Simulation summary

At the HSE06 level, a neutral Pt vacancy (site 3 of 4) in La3Pt8Zn [Cm] (36-atom cell) shows a mean density of states in a window of roughly ±0.4 eV centred on EF of 0.365 states/eV per atom.

At the SG4 level, Sr3IrN3 [P63/m] shows a mean density of states in a window of roughly ±0.4 eV centred on EF of 0.635 states/eV per atom.